r2SCAN linear response run on GeTcO₄ (C2/m, #12), transition: Néel finished: mean-field Néel temperature by linear response = 717 K, Curie-Weiss temperature by linear response = -797 K
r2SCAN linear response run on Fe₅Zn₄CsS₁₂ (P1, #1), transition: Néel finished: mean-field Néel temperature by linear response = 1243 K, Curie-Weiss temperature by linear response = -1300 K, magnon bandwidth by linear response = 181 meV, magnon speed by linear response = 52.1 km/s
r2SCAN linear response run on Pd₂CoMn₂ (I4/mmm, #139), transition: Néel finished: mean-field Néel temperature by linear response = 1000 K, Curie-Weiss temperature by linear response = 441 K, magnon bandwidth by linear response = 588 meV
r2SCAN linear response run on barium monoferrite (BaFe2S4) (I4/m), transition: Néel finished: mean-field Néel temperature by linear response = 2170 K, Curie-Weiss temperature by linear response = -2499 K, magnon bandwidth by linear response = 262 meV, magnon speed by linear response = 111.1 km/s